GGA-PBEsol predicts that the (010) face of monoclinic In2SnSiO7 in Cm, monoclinic (film 4.4 angstroms in thickness) has a surface energy per unit area of 1.18 J m-2.
PET-MAD-S 1.6 (machine-learned potential) gives monoclinic In2AlGaAs3Sb in Pm, monoclinic a Hill shear modulus of 29.36 GPa, a Young's modulus (Voigt–Reuss–Hill average) of 75.09 GPa, a frequency of the highest optical mode at Γ in the computed cell of 328.7 1/cm, a mixing enthalpy with respect to Pm In2Ga2As3Sb and Pm In2Al2As3Sb of -3.600 meV/atom, a polycrystalline Poisson's ratio ν (Hill average) of 0.279 and an empirically predicted hardness HV of 4.433 GPa.
r2SCAN+rVV10 predicts that a neutral Ge vacancy (site 4 of 4) in SnGe4SeTe4 in Cm (30-atom cell) has an average displacement of first-nearest-neighbor atoms away from the defect site of 0.051 Å and a largest displacement of a host atom of 0.185 Å.
rVV10 predicts that orthorhombic Ge2NBr in Pmn21, orthorhombic has an electron effective mass of 0.44 m0.
r²SCAN gives a (001)-cut slab of strontium sulphide (SrS) (slab thickness of about 9 Å) an electron affinity χ of 1.80 eV.
optB88-vdW predicts that the (100) face of tetragonal Na6PbO5 in I4mm, tetragonal (film 7.8 angstroms in thickness) has an electron affinity χ of 3.78 eV.
RPBE predicts that a (0001)-cut slab of elemental silver (Ag) (slab thickness of about 7 Å) (remark: doubtful) has a DOS near EF (about ±0.2 eV) of 0.301 states/eV per atom.
PET-OMAD-S (machine-learned potential) gives cubic SiGe7 in P-43m, cubic an average volume per atom of 22.4 Å³/atom.
GGA-PBEsol predicts that a neutral hydrogen interstitial (H_i) in orthorhombic zinc(II) sulfide (ZnS) in Imm2, orthorhombic (+0.75% biaxial strain in the (110) plane, 32-atom supercell) has a largest displacement of a host atom of 0.578 Å.
PET-OMat-S (machine-learned potential) predicts that Cu substituting for Ag in AgAl in R-3m (1 in 16) has a substitution energy of 0.03 eV.
GGA-PBEsol predicts that the (100) face of orthorhombic InGaAlAs3 in Imm2, orthorhombic (film 8.2 angstroms in thickness) has a surface energy per unit area of 0.66 J m-2.
r²SCAN gives monoclinic Cs2SnBrCl2I3 in Cm, monoclinic (remark: doubtful: it includes the strain energy of another functional's geometry) a mixing enthalpy with respect to Fmm2 Cs2SnCl3I3 and Fmm2 Cs2SnBr3I3 of 0.232 meV/atom.